DFT results

Measurements on NaCl (Fm-3m) find a band gap of 8.6 eV (NaCl structure). Within PBE0@PBE, rock-salt NaCl [Fm-3m] is found to have a calculated band gap of 7.27 eV. GaBP2 [R3m] (-1.5% biaxial strain in the (0001) plane) was studied in HSEsol, where its calculated band gap equals 0.85 eV. Within HSE06@PBE, tetragonal Ga1 O6 Sr2 Ta1 [I4/m, tetragonal] (uniaxially strained by -2% along [001]) is found to have a calculated band gap of 6.03 eV. Experiment gives O2 Zr1 (phase not stated) a band gap of 5.8 eV (gate oxide). trigonal O2 Zr1 [P3_121, trigonal] was studied in DFT-PBEsol, where its calculated band gap equals 4.65 eV. Within DFT-PBE, Li2TaSbO6 [P4/m] is found to have a calculated band gap of 1.64 eV. Within DFT-PBEsol, orthorhombic As2 Ga3 Sb1 [Imm2, orthorhombic] (constrained to the In3As2Sb lattice) is found to have a calculated band gap of 0.00 eV. Within GW (G0W0 from PBE), CuSbPCl [P3m1] (remark: doubtful: the step to a band edge, which was taken from another method's bands, may not hold here) is found to have a calculated band gap of 0.66 eV. Within HSE06@PBE, trigonal ordered CdS0.5Se0.5 [P3m1, trigonal] (uniaxially strained by +0.75% along [0001]) is found to have a calculated band gap of 1.44 eV. Within GW (G0W0 from PBE), orthorhombic H2 Mg1 [Pnma, orthorhombic] is found to have a calculated band gap of 3.34 eV. tetragonal F4 K2 Mn1 [I4/mmm, tetragonal] was studied in HSEsol, where its calculated band gap equals 4.67 eV. Within DFT-HSE06, ScGaAlN3 [Imm2] (+2% biaxial strain in the (001) plane) is found to have a calculated band gap of 3.07 eV. Within AM05, orthorhombic Hf2 Ta1 Y1 [Pmm2, orthorhombic] (under biaxial strain of -2.4% in the (001) plane) is found to have a calculated band gap of 0.00 eV. Within DFT (LDA), orthorhombic ZnSiN2 [Pna2_1, orthorhombic] is found to have a calculated band gap of 4.09 eV. monoclinic Cd3 Mg3 S8 Zn2 [C2/m, monoclinic] (pressure: 6 GPa) was studied in HSE06@PBE, where its calculated band gap equals 1.74 eV. Experimentally, unstrained Mg1 O3 Ti1 (R-3) has a band gap of 3.7 eV (298 K). rhombohedral Mg1 O3 Ti1 [R-3, rhombohedral] (constrained to the MgSnO3 lattice) was studied in DFT-HSE06, where its calculated band gap equals 5.06 eV. Within DFT-r2SCAN, cubic Al1 C1 Co3 [Pm-3m, cubic] (constrained to the Co3SnC lattice) is found to have a calculated band gap of 0.00 eV.